DFT results

- (100)-oriented LiSn4Se8 surface (No. 216): r²SCAN surface energy 0.25 J/m²
- (010)-oriented LiBiSiO4 surface (No. 62): r²SCAN surface energy 0.53 J/m²
- (103)-oriented DyPt2Si2 surface (No. 129): r²SCAN surface energy 1.43 J/m²
- (21-30)-oriented Zr2AlN surface (No. 194): r²SCAN surface energy 1.86 J/m²